DFT-r2SCAN run on Ca1 O3 Zr1 in R-3 finished: B/G = 2.19, speed of sound (longitudinal) = 7.13 km s⁻¹, S-wave velocity V_S = 3.80 km s⁻¹, v_m = 4.24 km s⁻¹, Debye temperature θ_D = 528 K, minimum lattice thermal conductivity = 1.4 W/(m K)
DFT-r2SCAN run on Fe2 S3 Se1 in Pm finished: B/G = 1.18, speed of sound (longitudinal) = 7.46 km s⁻¹, S-wave velocity V_S = 4.71 km s⁻¹, v_m = 5.18 km s⁻¹, Debye temperature θ_D = 636 K, minimum lattice thermal conductivity = 1.6 W/(m K)